Simulation summary

When Ba1 Ge1 Hg1 in P6$_{3}$/mmc, #194 is calculated with r2SCAN, the DOS within ~0.4 eV of E$_{F}$ is 0.223 states/eV per atom. When S1 Se1 Sn4 Te2 in R-3m, #166 is calculated with r2SCAN, the E$_{f}$ is -0.32 eV per atom. We ran HSEsol+SOC on N4 Nb1 Sc2 Ta1 in R3m, #160 (superlattice, 1/1 stacking) and found that its calculated bandgap is 0.39 eV. When SnPbTe2 in P-6m2 (2 + 2 superlattice) is calculated with r2SCAN+rVV10, the DOS within ~0.4 eV of E$_{F}$ is 0.130 states/eV per atom. When CsRbMgCdSb2 in Pm (2 + 2 superlattice) is calculated with r2SCAN, the E$_{f}$ is -0.63 eV per atom. We ran HSE06 on Cu2 Rb2 S1 Se1 in Amm2, #38 and found that its calculated bandgap is 2.75 eV. When Ca1 S1 Se1 Y1 in P4mm, #99 (superlattice, 4/4 stacking) is calculated with PBEsol, the E$_{f}$ is -2.05 eV per atom. We ran r2SCAN on Ir1 Si2 in C2/m, #12 and found that its DOS within ~0.4 eV of E$_{F}$ is 0.270 states/eV per atom. When In1 Ti4 in Immm, #71 is calculated with r2SCAN, the mean atomic volume is 18.1 Å3/atom. When Co2 Cr2 Ge1 Si1 in P-6m2, #187 (superlattice, 3/3 stacking) is calculated with PBEsol, the E$_{f}$ is -0.24 eV per atom. We ran HSE06+D3 on a sheet of Al1 Ga1 S1 Se1 and found that its calculated bandgap is 2.88 eV. We ran WC on Ca1 Na1 Sb1 in F-43m, #216 and found that its harmonic mean of the directional hole effective masses is 1.831 mₑ. When Co4 Sn1 U1 in F-43m, #216 is calculated with OFR2, the E$_{f}$ is -0.07 eV per atom. We ran PBEsol on Fe2Co4ZnSi in P4/mmm (1 + 1 superlattice) and found that its E$_{f}$ is -0.27 eV per atom. We ran r2SCAN on Bi1 Sb1 Se2 Te2 in Cm, #8 (superlattice, 1/1 stacking) and found that its mean atomic volume is 34.5 Å3/atom. We ran PBEsol on rock-salt VN in Fm-3m and found that its DOS within ~0.4 eV of E$_{F}$ is 0.828 states/eV per atom.